According to PET-OMAD-S (machine-learned potential), Rh2Ag2Cu10TaAl [Fmm2] (remark: doubtful: the cell and its end members may not have kept one structure) has an E_mix (ref. RhAgCu5Al and RhAgCu5Ta, both Pmm2) of 4.893 meV atom⁻¹.